Calculated properties

HSE06-D3//r²SCAN+rVV10 predicts that acetic acid adsorbed on fluorinated monoclinic HfO2(001), with 7.6 bridging F per nm² (coverage 0.95 per nm², intact) (remark: not checked against measurements; one of several forms of this termination; the surface is metastable, as it has a lower form) has an adsorption energy (negative if bound) of -1.64 eV.

rev-vdW-DF2//r²SCAN+rVV10 gives phenol adsorbed on a free monolayer of MoS2 (coverage 0.72 per nm², intact) (remark: not checked against measurements) an adsorption energy (negative if bound) of -0.55 eV.

rev-vdW-DF2//r²SCAN+rVV10 gives atomic Cl adsorbed on Si(111), with one Cl on each top Si atom (coverage 0.87 per nm²) (remark: not checked against measurements; a bond of the surface opens) an adsorption energy (negative if bound) of -0.48 eV and an adsorption energy (against half a free Cl2 molecule) of 0.93 eV.

RPBE-D3//r²SCAN+rVV10 gives C2H4 adsorbed at the fluorinated (10-10) face of wurtzite ZnO, 11.9 F per square nanometre (coverage 0.75 per nm², intact) (remark: not checked against measurements; the surface is metastable, as it has a lower form; a bond of the surface opens) an adsorption energy (negative if bound) of -0.63 eV.

RPBE//rev-vdW-DF2 gives AlH2(acac) adsorbed on Ni(111) (acac: acetylacetonate) (remark: the same calculation in rev-vdW-DF2 missed its lab check; a bond is so stretched that an adsorbate may be little more than its pieces; a pose with a barely broken bond is lower; some starts fell apart, so it may be short-lived) an adsorption energy (negative if bound) of -0.12 eV and a formation energy (against Al(s), CH4(g), H2O(g) and H2(g)) of 5.06 eV.

r²SCAN+rVV10//rev-vdW-DF2 gives Rh(111) with adsorbed SiHF3 (remark: the same calculation in rev-vdW-DF2 missed its lab check; some starts fell apart, so it may be short-lived; the slab's lower magnetic state isn't used) an adsorption energy (negative if bound) of -0.34 eV and a formation energy (against HF(g), SiH4(g) and H2(g)) of -4.50 eV.

HSE06-D3//r²SCAN+rVV10 gives clean p(2×2) Ge(100) with tilted (buckled) surface dimers and adsorbed WOCl4 (coverage 0.78 per nm², intact) (remark: the same calculation in r2SCAN+rVV10 missed its lab check; at best metastable, as a reacted form is lower in r2SCAN+rVV10) an adsorption energy (negative if bound) of -1.89 eV.

r²SCAN+rVV10 gives N2H4 adsorbed on the (0001) face of β-Si3N4 carrying 6.0 × 10¹⁴ cm⁻² NH2 and 6.0 × 10¹⁴ cm⁻² NH (coverage 0.67 per nm², intact) (remark: not checked against measurements) an adsorption energy (negative if bound) of -0.44 eV.

RPBE//rev-vdW-DF2 predicts that Mo(321) with adsorbed MoF3 (remark: the same calculation in rev-vdW-DF2 missed its lab check; some starts fell apart, so it may be short-lived) has an adsorption energy (negative if bound) of -3.76 eV and a formation energy (against Mo(s), HF(g) and H2(g)) of -2.81 eV.

rev-vdW-DF2//r²SCAN+rVV10 predicts that HfF4/m-WO3(001) (clean surface) (coverage 0.92 per nm², intact) (remark: not checked against measurements; partly dissociated, with a bond stretched by over 18%) has an adsorption energy (negative if bound) of -1.35 eV.

RPBE-D3//r²SCAN+rVV10 predicts that dicobalt hexacarbonyl tert-butylacetylene adsorbed on bare bixbyite Y2O3(111) (coverage 0.52 per nm², intact) (remark: not checked against measurements) has an adsorption energy (negative if bound) of -1.97 eV.

r²SCAN+rVV10 predicts that thiophene adsorbed on fluorinated α-Al2O3(0001), with 15.3 bridging F per nm² (coverage 0.73 per nm², intact) (remark: not checked against measurements) has an adsorption energy (negative if bound) of -0.35 eV.

r²SCAN+rVV10 gives Hf(OMe)4 adsorbed on bare Cu2O(111) (coverage 0.81 per nm², intact) (remark: not checked against measurements; counts from the monomer, though the vapour can be largely dimers) an adsorption energy (negative if bound) of -3.43 eV.

rev-vdW-DF2 predicts that Ir(211) with adsorbed Ir(CH2CHCH2)3 (remark: this method missed its lab check) has an adsorption energy (negative if bound) of -5.52 eV and a formation energy (against Ir(s), CH4(g) and H2(g)) of 5.24 eV.

rev-vdW-DF2//r²SCAN+rVV10 gives CH4 adsorbed on an α-cristobalite SiO2(101) slab carrying 4.9 F per nm² (coverage 0.61 per nm², intact) (remark: not checked against measurements) an adsorption energy (negative if bound) of -0.13 eV.

RPBE-D3//r²SCAN+rVV10 predicts that H2S-adsorbed slab of hydroxylated tetragonal SrTiO3(001), SrO-ended, with 3.3/nm² OH bridging pairs of Sr and 3.3/nm² lattice OH (coverage 0.83 per nm², intact) (remark: not checked against measurements; the real surface's reconstruction is left out; the surface is metastable, as it has a lower form; at best metastable, as a reacted form is lower in r2SCAN+rVV10) has an adsorption energy (negative if bound) of -0.58 eV.